DFT results

film of NbAs(101) [I41md] on GaSb(110) [F-43m] by r2SCAN+rVV10 with HSE06 band edges (remark: this method failed a lab check: a barrier's change between two metals on one substrate) => barrier height ΦBn 0.197 eV, barrier height ΦBp 0.418 eV